First-principles data

r2SCAN run on La2In5Ga [Amm2] finished: reflectivity for light of wavelength 450 nm = 55 %, reflectivity for light of wavelength 550 nm = 67 %, reflectivity for light of wavelength 633 nm = 69 %, reflectivity for light of wavelength 650 nm = 70 %
r2SCAN+rVV10 run on LaYTe6 [Amm2] finished: reflectivity for light of wavelength 450 nm = 31 %, reflectivity for light of wavelength 550 nm = 45 %, reflectivity for light of wavelength 633 nm = 63 %, reflectivity for light of wavelength 650 nm = 64 %
r2SCAN run on CaMg2In3 [P63/mmc] finished: reflectivity for light of wavelength 450 nm = 76 %, reflectivity for light of wavelength 550 nm = 77 %, reflectivity for light of wavelength 633 nm = 80 %, reflectivity for light of wavelength 650 nm = 79 %
r2SCAN+rVV10 run on Bi2In2Te5 [P-3m1] finished: reflectivity for light of wavelength 450 nm = 67 %, reflectivity for light of wavelength 550 nm = 63 %, reflectivity for light of wavelength 633 nm = 60 %, reflectivity for light of wavelength 650 nm = 60 %
r2SCAN+rVV10 run on Bi8Te3 [R-3m] finished: reflectivity for light of wavelength 450 nm = 77 %, reflectivity for light of wavelength 550 nm = 73 %, reflectivity for light of wavelength 633 nm = 68 %, reflectivity for light of wavelength 650 nm = 68 %
r2SCAN run on Ti2VSi6 [C222] finished: reflectivity for light of wavelength 450 nm = 44 %, reflectivity for light of wavelength 550 nm = 48 %, reflectivity for light of wavelength 633 nm = 47 %, reflectivity for light of wavelength 650 nm = 47 %
r2SCAN+rVV10 run on BaSb2 [P21/m] finished: reflectivity for light of wavelength 450 nm = 44 %, reflectivity for light of wavelength 550 nm = 41 %, reflectivity for light of wavelength 633 nm = 41 %, reflectivity for light of wavelength 650 nm = 40 %
r2SCAN run on VFeCo2 [P4/mmm] finished: reflectivity for light of wavelength 450 nm = 58 %, reflectivity for light of wavelength 550 nm = 65 %, reflectivity for light of wavelength 633 nm = 66 %, reflectivity for light of wavelength 650 nm = 66 %
r2SCAN run on Y4Rh3Au [P4/mmm] finished: reflectivity for light of wavelength 450 nm = 37 %, reflectivity for light of wavelength 550 nm = 43 %, reflectivity for light of wavelength 633 nm = 52 %, reflectivity for light of wavelength 650 nm = 55 %
r2SCAN+rVV10 run on YAuSb [P3m1] finished: reflectivity for light of wavelength 450 nm = 41 %, reflectivity for light of wavelength 550 nm = 45 %, reflectivity for light of wavelength 633 nm = 43 %, reflectivity for light of wavelength 650 nm = 43 %
r2SCAN+rVV10 run on Sb2Se [Cmm2] finished: reflectivity for light of wavelength 450 nm = 68 %, reflectivity for light of wavelength 550 nm = 64 %, reflectivity for light of wavelength 633 nm = 60 %, reflectivity for light of wavelength 650 nm = 60 %
r2SCAN run on ScTaRu2 [P4/mmm] finished: reflectivity for light of wavelength 450 nm = 51 %, reflectivity for light of wavelength 550 nm = 53 %, reflectivity for light of wavelength 633 nm = 53 %, reflectivity for light of wavelength 650 nm = 52 %
r2SCAN run on TiTa2Cr [P4/mmm] finished: reflectivity for light of wavelength 450 nm = 52 %, reflectivity for light of wavelength 550 nm = 52 %, reflectivity for light of wavelength 633 nm = 54 %, reflectivity for light of wavelength 650 nm = 54 %
r2SCAN run on Y2HfAu6 [C2/m] finished: reflectivity for light of wavelength 450 nm = 43 %, reflectivity for light of wavelength 550 nm = 51 %, reflectivity for light of wavelength 633 nm = 50 %, reflectivity for light of wavelength 650 nm = 50 %
r2SCAN run on Ta2Rh3 [Fdd2] finished: reflectivity for light of wavelength 450 nm = 54 %, reflectivity for light of wavelength 550 nm = 57 %, reflectivity for light of wavelength 633 nm = 58 %, reflectivity for light of wavelength 650 nm = 59 %
r2SCAN run on Ru2Ir [C2/m] finished: reflectivity for light of wavelength 450 nm = 73 %, reflectivity for light of wavelength 550 nm = 69 %, reflectivity for light of wavelength 633 nm = 65 %, reflectivity for light of wavelength 650 nm = 64 %